First-principles data

PET-MAD-S 1.6 (machine-learned potential) gives Ag6InBi (Pmm2) a ΔHf of 0.03 eV per atom. PET-OMAD-S (machine-learned potential) gives ZnGeN2 (P-6m2) a ΔHf of 0.18 eV per atom. PBE predicts that Cd5Pb3Te8 (Cm) has a ΔHf of -0.36 eV per atom. MACE-MPA-0 (machine-learned potential) predicts that Ag2TaNbO6 (Cm) (remark: doubtful) has a ΔHf of -2.02 eV per atom. PBE predicts that cubic perovskite PbHfO3 has a ΔHf of -2.57 eV per atom. PBEsol predicts that BaSrTi2O6 (Fm-3m) has a ΔHf of -3.24 eV per atom. PBE predicts that Sc7AlN8 (C2/m) has a ΔHf of -1.77 eV per atom. LDA predicts that Cr3PbP (P-421m) (remark: doubtful: it includes the strain energy of another functional's geometry) has a ΔHf of 0.36 eV per atom.